With rev-vdW-DF2, we obtain for CH3/PtSi(011) (b < a < c setting, Si-terminated) with 6.3 Cl/nm² preadsorbed (A = 1.58 nm²) (remark: the surface itself rearranges) a q_ads (Bader) of -0.58 e, a change in work function due to adsorption of -0.18 eV and a highest unscaled harmonic adsorbate frequency ω_max of 3039 cm⁻¹. With DD-RSH-CAM, we obtain for I_Sb in zinc-blende gallium(III) antimonide (remark: an unsure finite-size correction; spin-orbit coupling matters here, and is left out) a (2+/0) transition level above the valence band of 0.72 eV and a (2+/0) transition level below the conduction band of 0.29 eV. With PBEsol, we obtain for the band of the wag of NH2 bonded to two Mo (one mode per cell) at the reacting site after the step NH3 → NH2* + H* (NH3 dissociates at a bond to H) on Mo(110), with half a layer of O in threefold hollows (2×1) (1.1 nm² cell) (remark: not checked against measurements; the product may have lower forms) an IIR per cell (E ⊥ surface) of 0.1 km/mol. Calculations on an O atom (bonded to 2 In, 1 Ga and 1 Zn; 3.08 Å from the defect) at an O vacancy with one H 3.7 Å away (charge -1; as H on metal; the missing O was bonded to 4 In; the metals nearest to the vacant site are Ga at 1.7 Å, In at 1.7 Å, In at 1.8 Å, In at 3.2 Å and Zn at 3.6 Å) in amorphous In-Ga-Zn oxide (In:Ga:Zn = 4:1:1) with LAK on r²SCAN geometries (remark: such values missed their lab check; a learned potential made the glass; it may ionize in a larger cell; metals trap two of the electrons, and in HSE06 such forms are almost never as stable as charge +1; the sign means little, as η is near 1) yield an oxygen-17 quadrupolar coupling C_Q of 1.18 MHz. With r2SCAN, we obtain for an O atom (bonded to 3 In; 3.35 Å from the defect) at interstitial H (charge +1; as a hydroxyl; nearest metals In at 2.6 Å, In at 2.7 Å, In at 2.7 Å, Zn at 2.9 Å and Ga at 2.9 Å) in amorphous In-Ga-Zn oxide (In:Ga:Zn = 5:1:6) (remark: such values missed their lab check; a learned potential made the glass; includes a lasting rearrangement of the glass) an oxygen-17 quadrupolar coupling C_Q of 5.24 MHz and an asymmetry ηQ of the quadrupole coupling tensor of 0.48. With ωB97M-V//ωB97X-D3(BJ), we obtain for the gas-phase dissociative electron attachment e⁻ + IrCp(vtms)(CO) → Ir(vtms)(CO) + Cp⁻ (vtms: vinyltrimethylsilane) (remark: not checked against measurements) a thermodynamic threshold (T = 0 K) of 2.24 eV. Calculations on Zn on Hf's site near the interface of amorphous HfO2 on amorphous InGa3Zn2O8 (1.0 Å into the amorphous HfO2 from interface 1, at a site bonded to 5 O) with TASK (remark: one site in one model; a metastable level in HSE06; involves a charge at which the stack's own anions bond to each other; the same calculation in HSE06 missed its lab check) yield a 0/-1 CTL referenced to the VBM of amorphous InGa3Zn2O8 of 1.43 eV. Calculations on low-density a-SiO2 with one extra Co atom (averaged over the lowest-energy site in each cell) with HSE06 on r²SCAN geometries (remark: not checked against measurements; the glass is a bond-switching model) yield a (2+/+) double donor level above the valence band of 2.68 eV, a (+/0) donor level above the valence band of 5.17 eV and a (0/-) acceptor level above the valence band of 5.75 eV.